First-principles data

Formula; Case; Functional; Remark; Result
attack of HBr on Sn(CH3)(OH)2-OSn(OH)2CH3 (a cluster representing a tin-oxo resist) that breaks the Sn–O bond in water; 3 additional explicit water molecules, 1 M preassociated etchant, incoming ligand binds to the metal first; ωB97M-V/C-PCM//B3LYP-D4; "this method missed its lab check; includes the metal's uptake of water; the metal may hold too few waters; forms with a further bridge, which can be much lower, were left out"; "Gibbs energy change ΔG for forming the prereaction complex from the separated reactants at 25 °C -49.7 kJ mol⁻¹; Gibbs free energy of the first transition state (Sn-Br bond formation) relative to the separated reactants at 25 °C -29.6 kJ mol⁻¹; G_rel of the intermediate after coordination of a new non-water ligand to the metal and before bond cleavage (25 °C, reference: separated reactants) -80.3 kJ mol⁻¹; G(product complex) − G(separated reactants) at 25 °C -48.3 kJ mol⁻¹"
oxidation of the Ge–H bond in the Ge cluster model GeH(GeH3)2-H by HOCl in aqueous solution; 3 additional explicit water molecules, 1 M etchant, single-step oxidation; ωB97M-V/C-PCM//B3LYP-D4; this method missed its lab check; "Gibbs energy change ΔG for forming the prereaction complex from the separated reactants at 25 °C 46.3 kJ mol⁻¹; Gibbs energy of the transition state relative to the separated reactants (Ge-O forms, H-O forms, Ge-H breaks and O-Cl breaks, 25 °C) 139.3 kJ/mol; G(product complex) − G(separated reactants) at 25 °C -293.9 kJ mol⁻¹"